Computed values

* mono-Cl-terminated Si(100)-(2×1) (one Cl bonded to each dimer atom), etch step (*Si)2SiCl2 + HCl(g) → (*Si)SiCl3 + *SiH (HCl breaking the Si-Si back bond; once the site has reacted with 1 HCl), surface unit cell of 1.18 nm²: rev-vdW-DF2//r2SCAN+rVV10 (remark: not checked against measurements; includes the strain of a crowded layer) adsorption energy before reaction (negative if bound) -0.17 eV, energy of reaction, separated reactants to product -0.50 eV
* amorphous AlOF model, ligand transfer F* + AlCl(CH3)2 → Cl* + AlF(CH3)2, which hands Cl to a top Al atom (originally bonded to 4 F and 2 O), surface unit cell of 1.39 nm²: r2SCAN+rVV10 (remark: not checked against measurements; one site of one small amorphous model; the starting site has a lower form) adsorption energy before reaction (negative if bound) -1.72 eV, reaction energy from the separated reactants to the separated products 0.25 eV, energy of reaction from the isolated reactants to the adsorbed products, without desorption -1.99 eV, desorption energy of the product molecule 2.23 eV, net reaction energy including product desorption, relative to the separated reactants, for the lowest-energy surface form found 0.12 eV
* α-quartz SiO2(0001) with 9.7 geminal silanols per nm², etch step (*O)2SiF2 + HF(g) → (*O)SiF3 + *OH (HF breaking the Si-O back bond), 1.44 nm² cell: HSE06-D3(BJ)//r2SCAN+rVV10 (remark: not checked against measurements) adsorption energy before reaction (negative if bound) -0.62 eV, energy of reaction, separated reactants to product -0.02 eV, energy change of reaction from isolated reactants to product, best site found -0.27 eV
* (2×1)-reconstructed Ge(100) surface with each dimer atom capped by a single H, etch step (*Ge)2(*GeH)GeH + HCl(g) → (*Ge)2(*GeH)GeCl + H2(g) (HCl replacing H), 1.28 nm² supercell: HSE06-D3(BJ)//r2SCAN+rVV10 with a CCSD(T) cluster correction (remark: not checked against measurements) reactant adsorption energy (negative if bound) -0.20 eV, reaction energy from separated reactants to separated products -0.61 eV, ΔE_rxn from isolated reactants to adsorbed products (before desorption) -0.67 eV, desorption energy E_des of the volatile product 0.06 eV